low-density a-InGaZnO₄ model with ρ = 5.53 g·cm⁻³, O atom (neighbours Ga at 1.86 Å (which has 4 O), Zn at 1.88 Å (4 O), Zn at 1.98 Å (4 O)), defect-free, quenched sample 5, 1 eV broadening, energy scale calibrated to ZnO's measured peak; r²SCAN with a full core hole (remark: such values missed their lab check; a learned potential made the glass); O K-edge onset energy (σ = 0.25 Mb) 532.19 eV; intensity-weighted mean energy of the O K-edge absorption (528–548 eV) 538.71 eV; X-ray absorption peak energy Ep (O K edge, 1st of 4 peaks) 533.9 eV; O K-edge NEXAFS peak energy (2nd peak out of 4) 535.9 eV; energy position of peak 3 of 4 in the O K-edge absorption spectrum 539.5 eV; photon energy of the 4th of 4 absorption maxima at the oxygen K edge 544.6 eV